DFT results

crystal  space group  functional  m*_DOS (electrons) [m0]  CB effective density of states at room temperature [per cm³]  energy separation to the next conduction band [eV]  hole effective mass mh* [m0]  m*_DOS,h [m0]  effective valence band density of states (300 K) [per cm³]
monoclinic Zn4B2O7  C2  r²SCAN  0.48  8.3e+18  1.72  8.1  6.0  3.7e+20